First-principles data

formula, space group, theory, result
MoMn3C, "P4/mmm, tetragonal", r²SCAN, average volume per atom 13 Å³ per atom
FePd3Al4, "Im-3m, cubic", r²SCAN, compression modulus 162 GPa
MoMnCo2, "Cmcm, orthorhombic", r²SCAN, average volume per atom 13 Å³ per atom
BaWC2, P4/nmm, r2SCAN+rVV10, calculated density 8.16 g/cm³; E_compound − E_competing phases 218 meV/atom; E_coh 6.46 eV atom⁻¹; DOS at EF 0.18 per eV per atom